- pseudomorphic V on O-terminated TiN(111) (1 ML O at the next N positions), 3 ML coverage: r²SCAN+rVV10 (remark: an idealized termination) workfunction 3.74 eV, shortest bond from the contact layer to a substrate O atom 2.09 Å, first-layer Bader charge per atom 0.66 e, abs(m$_{s}$) per atom in the topmost layer, Hirshfeld partitioning 2.58 μB, first moment of the top layer's d-projected DOS relative to E$_{F}$ 0.87 eV
- adlayer of iPr-dad on Si-terminated NiSi2(111), 1.54 nm² cell, iPr-dad: 1,4-diisopropyl-1,4-diazabutadiene: rev-vdW-DF2 electron work function at a surface coverage of 0.7 nm⁻² 4.19 eV, mean atoms-in-molecules (Bader) net charge per adsorbate at 0.7 per square nanometre -1.40 e, electron work function at a surface coverage of 1.3 nm⁻² 3.93 eV, mean atoms-in-molecules (Bader) net charge per adsorbate at 1.3 per square nanometre -1.43 e, electron work function at a surface coverage of 2.0 nm⁻² 3.72 eV, mean atoms-in-molecules (Bader) net charge per adsorbate at 2.0 per square nanometre -1.44 e
- clean (111) surface of copper, full inhibitor layer of butylamine (bound by BuNH2 → C4H10N* + ½ H2), 1.48 nm² periodic slab, molecular surface concentration 6.1 nm⁻²: r²SCAN+rVV10 (remark: the full layer is unfavourable at 200 °C and 100 Pa) work function (WF) 3.00 eV
- pseudomorphic Co on V(110), 1 monolayer: r²SCAN+rVV10 (remark: the slab's magnetism may be an artefact) workfunction 4.21 eV, shortest bond from the contact layer to a substrate V atom 2.40 Å, first-layer Bader charge per atom -0.37 e, abs(m$_{s}$) per atom in the topmost layer, Hirshfeld partitioning 1.67 μB, first moment of the top layer's d-projected DOS relative to E$_{F}$ -1.73 eV
- OH adlayer/TiSi(210) (Si-terminated, b < c < a), slab cell with a surface area of 0.97 nm²: rev-vdW-DF2 (remark: the surface itself rearranges; lies above a mixture of thinner and denser layers in rev-vdW-DF2) electron work function at a surface coverage of 14.4 nm⁻² 3.33 eV, mean atoms-in-molecules (Bader) net charge per adsorbate at 14.4 per square nanometre -0.79 e
- molybdenum (100) surface, bare before adsorption, with 15.2 × 10¹⁴ F atoms/cm² adsorbed, 0.79 nm² slab cell: rev-vdW-DF2//r²SCAN+rVV10 (remark: r2SCAN+rVV10 missed its lab check on level shifts; r2SCAN+rVV10's magnetism here may be an artefact) surface work function 6.88 eV, ΔΦ relative to the unmodified surface 2.52 eV
- adlayer of Cp on Ni-terminated δ-Ni2Si(100) (axes b < a < c), slab cell with a surface area of 1.05 nm²: rev-vdW-DF2 electron work function at a surface coverage of 1.0 nm⁻² 4.44 eV, mean atoms-in-molecules (Bader) net charge per adsorbate at 1.0 per square nanometre -0.25 e, electron work function at a surface coverage of 1.9 nm⁻² 4.14 eV, mean atoms-in-molecules (Bader) net charge per adsorbate at 1.9 per square nanometre -0.30 e, electron work function at a surface coverage of 2.9 nm⁻² 4.21 eV, mean atoms-in-molecules (Bader) net charge per adsorbate at 2.9 per square nanometre -0.29 e
- Cp-covered Rh(111), slab cell with a surface area of 1.57 nm²: rev-vdW-DF2 electron work function at a surface coverage of 0.6 nm⁻² 4.83 eV, mean atoms-in-molecules (Bader) net charge per adsorbate at 0.6 per square nanometre -0.11 e, electron work function at a surface coverage of 1.3 nm⁻² 4.38 eV, mean atoms-in-molecules (Bader) net charge per adsorbate at 1.3 per square nanometre -0.16 e, electron work function at a surface coverage of 1.9 nm⁻² 4.02 eV, mean atoms-in-molecules (Bader) net charge per adsorbate at 1.9 per square nanometre -0.20 e
- coherent epitaxial W film on V(100), 2 ML coverage: r²SCAN+rVV10 (remark: the slab's magnetism may be an artefact) workfunction 4.29 eV, shortest bond from the contact layer to a substrate V atom 2.62 Å, first-layer Bader charge per atom -0.36 e, abs(m$_{s}$) per atom in the topmost layer, Hirshfeld partitioning 0.36 μB, first moment of the top layer's d-projected DOS relative to E$_{F}$ 0.17 eV
- SiH on Ir(111), slab cell with a surface area of 1.03 nm²: rev-vdW-DF2 (remark: lies above a mixture of thinner and denser layers in rev-vdW-DF2) electron work function at a surface coverage of 11.6 nm⁻² 3.92 eV, mean atoms-in-molecules (Bader) net charge per adsorbate at 11.6 per square nanometre 0.92 e, electron work function at a surface coverage of 13.6 nm⁻² 4.19 eV, mean atoms-in-molecules (Bader) net charge per adsorbate at 13.6 per square nanometre 0.75 e
- layer of adsorbed CO on Si-terminated C49 TiSi$_{2}$(021) (lattice parameters a < c < b), slab cell with a surface area of 1.36 nm²: rev-vdW-DF2 electron work function at a surface coverage of 11.1 nm⁻² 5.45 eV, mean atoms-in-molecules (Bader) net charge per adsorbate at 11.1 per square nanometre -0.46 e, electron work function at a surface coverage of 11.8 nm⁻² 5.43 eV, mean atoms-in-molecules (Bader) net charge per adsorbate at 11.8 per square nanometre -0.47 e
- one Co atom on substrate-free graphene with a hexagonal six-atom vacancy whose 6 undercoordinated edge atoms are exchanged for O, adsorbed state, 66-atom supercell of the sheet: r²SCAN+rVV10 vacuum level on the atom's side minus Fermi level 4.17 eV
- an adlayer of CHC on Si-terminated NbSi2(10-12), 1.53 nm² cell: rev-vdW-DF2 (remark: the surface itself rearranges) electron work function at a surface coverage of 6.5 nm⁻² 4.29 eV, mean atoms-in-molecules (Bader) net charge per adsorbate at 6.5 per square nanometre -2.26 e, electron work function at a surface coverage of 7.8 nm⁻² 4.04 eV, mean atoms-in-molecules (Bader) net charge per adsorbate at 7.8 per square nanometre -2.05 e, electron work function at a surface coverage of 9.1 nm⁻² 3.83 eV, mean atoms-in-molecules (Bader) net charge per adsorbate at 9.1 per square nanometre -1.98 e
- tungsten silicide [I4/mmm], freestanding 0.78 nm thick membrane with (001) surface orientation, made, 6-atomic-layer slab, Si-terminated on both sides, unrelaxed spacing of 1.29 Å to the subsurface W layer: RPBE on rescaled r²SCAN geometries (remark: this method missed its lab check on elements' work functions) WF 4.45 eV
- CH$_{3}$ on W(110), slab cell with a surface area of 1.14 nm²: rev-vdW-DF2 electron work function at a surface coverage of 7.0 nm⁻² 3.59 eV, mean atoms-in-molecules (Bader) net charge per adsorbate at 7.0 per square nanometre -0.51 e, electron work function at a surface coverage of 8.8 nm⁻² 3.75 eV, mean atoms-in-molecules (Bader) net charge per adsorbate at 8.8 per square nanometre -0.48 e, electron work function at a surface coverage of 10.5 nm⁻² 3.97 eV, mean atoms-in-molecules (Bader) net charge per adsorbate at 10.5 per square nanometre -0.47 e
- CH adsorbed on Si/Ti-terminated Ti$_{5}$Si$_{3}$(0001), slab cell with a surface area of 1.44 nm²: rev-vdW-DF2 (remark: the program warned about an electronic state) electron work function at a surface coverage of 6.3 nm⁻² 3.68 eV, mean atoms-in-molecules (Bader) net charge per adsorbate at 6.3 per square nanometre -1.57 e, electron work function at a surface coverage of 8.3 nm⁻² 3.35 eV, mean atoms-in-molecules (Bader) net charge per adsorbate at 8.3 per square nanometre -1.57 e